First-principles data

Within GAM, the Se_S defect in Ca2SCl2 (R-3m) (1 of 7 replaced) (remark: doubtful: it includes the strain energy of another functional's geometry) is found to have a ΔE_sub of 0.49 eV.

The Mn_Ir defect in Ti2IrSi2 (C2/m) (1 of 6 replaced) was studied in HSE06 hybrid DFT, where its average DOS within approximately ±0.4 eV of the Fermi level equals 0.452 states/eV per atom.

Within N12, Cd substituting for Na (site 1 of 2) in Na2NiGaF7 (Imma) (1 in 8) (remark: not the ground state; doubtful: it includes the strain energy of another functional's geometry) is found to have a ΔE_sub of 3.77 eV.

Within PET-MAD-S 1.6 (machine-learned potential), the Na_Mg defect in MgAuBiTe3 (P21/m) (1 of 4 replaced) is found to have a ΔE_sub of -0.05 eV.

Within DFT (PBEsol), a freestanding sheet of ZrReS4 is found to have a work function of 5.66 eV.

Within HSE06 hybrid DFT, Zn substituting for Cu in MgPd9Cu2 (P4/mmm) (1 in 8) is found to have a ΔE_sub of -1.22 eV.

Within HSE06 hybrid DFT, ordered In0.75Ga0.25Sb0.75As0.25 (Pm) is found to have a volume per atom of 33.5 A^3/atom.

Within DFT (PBEsol), a (010)-cut slab of Cs2HOCl (~9 Å thick, indexed on the ordered crystal's axes, outermost Cs replaced by Tl) is found to have an EA of 1.09 eV.